First-principles data

r²SCAN predicts that the hafnium zirconium nickel phosphide Hf2ZrNi4P4 [Pm, #6] has a ρλ along the worst axis of 127 ×10⁻¹⁶ Ω m².
r²SCAN gives ZrGe2O6 [C2/c] a mean Bader atomic volume of zirconium of 10.5 Å3, a mean Bader atomic volume of germanium of 7.6 Å3 and a mean Bader atomic volume of oxygen of 16.5 Å3.